Computed values

HISS predicts that a (001) film of YMnGe (about 14 Å thick (on the ordered crystal's own axes), with La for the outermost Y) (remark: doubtful) has a work function φ of 2.82 eV.
PBEsol gives the (110) surface of Mg$_3$AgCu$_2$ in P4/mmm, No. 123 (thickness t = 4.4 Å) a work function φ of 3.73 eV.
SCAN+rVV10 predicts that the (100) surface of V$_7$Mo$_2$ in C2/m, No. 12 (thickness t = 9.0 Å) has a work function φ of 3.95 eV.
vdW-DF-cx predicts that the (11$\bar{2}$0) surface of Zr$_2$AlC in R$\bar{3}$m, No. 166 (thickness t = 9.9 Å) has a work function φ of 3.21 eV.
LDA predicts that the (100) surface of VMo$_4$ in C2/m, No. 12 (thickness t = 18.9 Å) has a work function φ of 4.42 eV.
LDA gives the (010) surface of U$_2$SbAsSe$_2$ in P2$_1$/m, No. 11 (thickness t = 6.0 Å) a work function φ of 4.01 eV.
HSE06 gives the (110) surface of LaNb$_2$O$_6$ in C2/m, No. 12 (thickness t = 11.0 Å) a work function φ of 2.99 eV.
r2SCAN gives the (110) surface of TiTaMoRh in F$\bar{4}$3m, No. 216 (thickness t = 4.4 Å) a work function φ of 4.35 eV.
LDA predicts that the (100) surface of YGe$_3$ in Cmcm, No. 63 (thickness t = 10.0 Å) has a work function φ of 4.24 eV.
LDA gives the (001) surface of MgAgF$_4$ in P2$_1$/c, No. 14 (thickness t = 10.8 Å) a work function φ of 7.26 eV.
r2SCAN predicts that the (10-10) surface of AuCu2Sn3 in P-3m1 (10.9 Å film) has a work function φ of 4.46 eV.
r2SCAN gives the (110) surface of ScZrN2 in P4/mmm (11.3 Å film) a work function φ of 2.00 eV.
PBEsol gives the (100) surface of Nb$_3$Ru$_4$Cu in I4/mmm, No. 139 (thickness t = 6.6 Å) a work function φ of 4.73 eV.
PBEsol predicts that a (001) thin film of BaSr (about 10 Å thick, with calcium in place of the outermost barium) has a work function φ of 2.67 eV.
r²SCAN+D3(BJ) gives a freestanding sheet of Nb$_2$CSe$_2$ in R$\bar{3}$m, No. 166 (2L) (remark: doubtful: the differences between the cells may be largely numerical noise or rounding) a work function φ of 5.18 eV.
SOGGA predicts that the (100) surface of AgInBi in Immm (4.2 Å film) has a work function φ of 4.52 eV.
HSE12s predicts that the (001) surface of Mg$_3$Pd$_3$Ga$_2$ in Cmcm, No. 63 (thickness t = 13.1 Å) has a work function φ of 4.32 eV.
HSE06 gives the (11$\bar{2}$0) surface of Ni$_3$Fe in R$\bar{3}$m, No. 166 (thickness t = 4.9 Å) (remark: doubtful: the run may have ended in a false, metastable or unconverged electronic or spin state) a work function φ of 3.98 eV.
HSE06 predicts that the (010) surface of TaRuSi in P2$_1$/m, No. 11 (thickness t = 5.6 Å) has a work function φ of 4.62 eV.
HSE06 predicts that the (101) surface of La$_3$V$_2$N$_6$ in I4/mmm, No. 139 (thickness t = 3.8 Å) has a work function φ of 2.36 eV.
LDA predicts that the (100) surface of Ba$_2$GaSnAs in P2$_1$/m, No. 11 (thickness t = 22.6 Å) has a work function φ of 2.59 eV.
PBEsol gives the (10-10) surface of BaTiBi3 in P63/mmc (6.5 Å film) a work function φ of 3.83 eV.
r2SCAN predicts that a (10$\bar{1}$0) thin film of La$_3$RhNi$_2$Sn$_3$ (~13 Å thick, indexed on the ordered crystal's axes, outermost La replaced by Y) has a work function φ of 3.22 eV.
PBEsol+D3 predicts that the (001) surface of Li$_2$AuSn$_2$ in I4$_1$/amd, No. 141 (thickness t = 9.8 Å) has a work function φ of 3.84 eV.
WC predicts that the (010) surface of La3Zn2Sn2 in Immm (9.0 Å film) has a work function φ of 2.08 eV.
HISS predicts that a (11-20) film of La3ZnN (about 11 Å thick (on the ordered crystal's own axes)) (remark: doubtful: this k-mesh is coarse for a metal) has a work function φ of 2.19 eV.
HSE12 predicts that the (10-10) surface of MgSc2Hf in R-3m (5.5 Å film) has a work function φ of 3.46 eV.
r2SCAN gives the (100) surface of YNiCuSi$_2$ in I$\bar{4}$m2, No. 119 (thickness t = 5.9 Å) a work function φ of 4.29 eV.
BEEF-vdW gives the (001) surface of Mn$_6$Co$_5$Ni in Immm, No. 71 (thickness t = 12.0 Å) a work function φ of 4.75 eV.
r2SCAN gives the (110) surface of MnCo4Ga5 in P4/mmm (5.9 Å film) (remark: doubtful: the cell isn't fully relaxed) a work function φ of 4.63 eV.
HSE06 predicts that the (10$\bar{1}$0) surface of Be$_2$Ru in P6$_3$/mmc, No. 194 (thickness t = 3.7 Å) has a work function φ of 4.61 eV.
optB88-vdW gives a (001) thin film of Sc$_2$NiAl$_4$Si$_2$ (~9 Å thick, indexed on the ordered crystal's axes, outermost Sc replaced by Mg) (remark: doubtful) a work function φ of 3.17 eV.